First-principles data

At the r2SCAN level, Nb5As3 (space group Pnma, #62) shows a C11 of 306 GPa, a C12 of 135 GPa, a C13 of 137 GPa, a C22 of 273 GPa, a C23 of 128 GPa and a C33 of 308 GPa.

According to r²SCAN+rVV10, TiBaTe3 (space group C222_1, #20) has a size of the Ti NMR quadrupolar coupling C_Q of 16.2 MHz and a highest zero-field quadrupole resonance frequency of the Ti nuclei of 3.47 MHz.

At the r2SCAN level, Rh2RuZrB (space group P4/mmm, #123) shows a C11 of 461 GPa, a C12 of 126 GPa, a C13 of 136 GPa, a C33 of 456 GPa, a C44 of 109 GPa and a C66 of 76.2 GPa.

According to r2SCAN, Al9NiMg (space group P6_3/mmc, #194) has a volume-specific absorption cross-section σ_abs/V of a small sphere in H₂O (400–700 nm) of 6.8 μm²/μm³ and a volume-specific absorption cross-section σ_abs/V of a small sphere in H₂O (700–1350 nm) of 2.5 μm²/μm³.

According to r2SCAN, V (space group Im-3m) has a C11 of 280 GPa and a C44 of 16.3 GPa. Measurements on V (Im-3m) find a C11 of 228 GPa (single crystal, 298 K, adiabatic) and a C44 of 42.6 GPa (cubic, single crystal, 293 K).

According to r²SCAN+rVV10, Rb5AgO5C (space group Pmm2, #25) has a density of states effective mass for electrons of 2.0 m0, a conduction band effective density of states N_c at room temperature of 7.1e+19 cm^-3, an energy separation between the two lowest conduction bands of 1.11 eV, a hole effective mass of 2.2 m0, an effective hole mass for density of states calculations of 4.7 m0 and a N_V (300 K) of 2.5e+20 cm^-3.

According to r2SCAN, PtPdLa2O6 (space group C2/m, #12) has a C46 of -9.7 GPa.

According to r2SCAN, Ga3NiLa (space group I-4m2, #119) has an interband part of Im ε(ω) at a photon energy of 0.5 eV of 51, an interband part of Im ε(ω) at a photon energy of 0.75 eV of 32, an interband part of Im ε(ω) at a photon energy of 1 eV of 19, an interband part of Im ε(ω) at a photon energy of 1.25 eV of 18, an interband part of Im ε(ω) at a photon energy of 1.5 eV of 17 and an interband part of Im ε(ω) at a photon energy of 2 eV of 17.

According to r2SCAN, Ba2MnPt4Sn3 (space group P-4m2) has a size of the Mn NMR quadrupolar coupling C_Q of 33.6 MHz and a highest zero-field quadrupole resonance frequency of the Mn nuclei of 10.1 MHz.

According to r²SCAN+U, Pd2CuAgF8 (space group C2/m, #12) has a m(Ag) of -0.15 μ_B, a m(Cu) of 0.79 μ_B and a m(Pd) of -0.22 μ_B.

At the r²SCAN+rVV10 level, NiK2As2 (space group Cmcm, #63) shows a number of electrons in occupied 3p states per K atom of 6.0, a K 3p-band center vs. VBM (occupied states) of -15.33 eV, a number of electrons in occupied 3d states per Ni atom of 8.9, a Ni 3d-band center vs. VBM (occupied states) of -1.55 eV, a number of electrons in occupied 4s states per As atom of 1.7 and an As 4s-band center vs. VBM (occupied states) of -11.04 eV.

According to r2SCAN, Nb3CuSe6 (space group P6_3/mcm, #193) has a heat of formation of -0.9 eV per atom.

According to r2SCAN, ZrMgSr2S5 (space group Cmc2_1, #36) has an energy offset between the first and second valence bands of 0.06 eV.

According to r2SCAN, RhCoZrSc (space group F-43m, #216) has a shear modulus G of 66.7 GPa, a Young's modulus of elasticity of 173 GPa, a Poisson coefficient of 0.30, a D_calc of 7.38 g/cm³, a modulus of hydrostatic compression of 141 GPa and an A^U of 0.01.

At the r²SCAN+rVV10 level, HgAg2Cs2Cl6 (space group R-3m, #166) shows a volume of 31 Å^3/atom.

According to r²SCAN+rVV10, AuAlTe (space group C2/m) has a heat of formation of -0.3 eV per atom.

At the r²SCAN+U+rVV10 level, MnRb2Cl4F2 (space group I4/mmm, #139) shows a m_h (∥ ab) of 0.95 m0.

At the r2SCAN level, CuGdGe (space group P6_3/mmc, #194) shows a volume of 20 Å^3/atom.

At the r²SCAN+rVV10 level, TlLaSn2Cl8 (space group P-1) shows a convex hull distance ΔE_hull of 90 meV atom⁻¹, a cohesive energy (E_coh) of 3.69 eV per atom, a D_calc of 3.83 g/cm³ and a spin-orbit-corrected formation energy per atom of -1.673 eV per atom.

At the r2SCAN level, GaZnZr (space group Pnma, #62) shows a shortest Zn–Ga distance of 2.45 Å and a shortest Zr–Ga distance of 2.89 Å.

At the r2SCAN level, TiSr2O3F2 (space group P4/nmm, #129) shows a shear modulus G of 44.3 GPa, a Young's modulus of elasticity of 116 GPa, a Poisson coefficient of 0.31, a D_calc of 4.58 g/cm³, a modulus of hydrostatic compression of 97.5 GPa and an A^U of 0.55.

According to r2SCAN, AgPd8Y3 (space group R3m, #160) has a R at λ = 450 nm of 56 %, a R at λ = 550 nm of 58 %, a R at λ = 633 nm of 54 % and a R at λ = 650 nm of 53 %.

At the r2SCAN level, Ga9Au5Cs (space group P6_3/mmc, #194) shows a partial DOS of Au 5d states at E_F per eV and Au atom of 0.099, a partial DOS of Ga 4s states at E_F per eV and Ga atom of 0.082 and a partial DOS of Ga 4p states at E_F per eV and Ga atom of 0.37.

According to r2SCAN, Zr3As2P (space group Immm) has a ρλ along the worst axis of 26.4 ×10⁻¹⁶ Ω m².